1. WNiAl (space group Cmmm), (0 1 0) facet, 14.7 Å film: r²SCAN+rVV10 vacuum work function 4.5 eV
2. HfSnSe2Te2 (space group C2/m), (1 0 0) facet, 12.4 Å film: DFT-HSE06 vacuum work function 5.6 eV
3. PdNi4 (space group I4/m), (1 1 0) facet, 8.0 Å film: DFT-PBEsol vacuum work function 4.5 eV
4. BaCaZn, film, in (100) orientation,, about 14 Å thick (on the ordered crystal's own axes), with Cd for the outermost Ca: DFT (LDA) vacuum work function 1.8 eV